formula; symmetry; system; theory; result
Ag2 Ge3 P6 Sn2; I-42m, tetragonal; temperature: 300, bands: hse06, carriers: holes, doping: 19; perturbation theory (r2SCAN); optical dielectric constant (AMSET input) 15.0
YbHg2; P6/mmm; -; PBEsol; formation enthalpy -0.53 eV atom⁻¹
Mn3BeSi4; P4/mmm; -; linear response in PBEsol; electron-phonon mass enhancement parameter λ 0.34
barium zinc antimonide BaZn2Sb2; Pnma, orthorhombic; (001) surface plane; r2SCAN+rVV10; E_surf 0.66 J/m^2
AuCu3-type ScIn3; -; -; r2SCAN; "rms Fermi velocity 7.91 10⁵ m/s; a-axis plasma energy ħω_p 6.17 eV; unscreened plasma frequency along b 6.17 eV; ħω_p,c 6.17 eV"
scandium carbide Sc3C4; I4/m, tetragonal; -; r2SCAN; "wavenumber of the softest optical phonon 117 cm^-1; highest Γ-point phonon frequency without LO–TO splitting 1672 cm^-1; root mean square phonon frequency ω_rms 547 cm^-1"
lithium magnesium iron oxide LiMg2FeO4; Pmn21, orthorhombic; -; r2SCAN+U+rVV10; "largest atomic magnetic moment 3.79 Bohr magnetons; Js 0.00 T; ferromagnetic stabilization energy relative to the lowest competing magnetic order -3 meV per magnetic atom"
lutetium oxyselenide (Lu2O2Se); P-3m1, trigonal; -; HSE06; "calculated min. direct gap 3.14 eV; calculated fundamental gap including spin–orbit effects 2.89 eV"
PbLaBi3Nb2O11Te; C2/m; (012) surface; r2SCAN; WF 4.27 eV
platinum aluminum oxide Pt7Al3O6; R-3m, rhombohedral; (10-14) surface plane; r2SCAN; WF 5.20 eV
nickel dioxide (NiO2); Pnma, orthorhombic; -; r2SCAN with the gap of HSE06, with independent particles; "film k at 365 nm 1.16; optical constant n of the film at a wavelength of 365 nm 4.12"
Ag1 Al1 Ga1 Li1 O4; Pc, monoclinic; -; r2SCAN+rVV10; bulk modulus K 100 GPa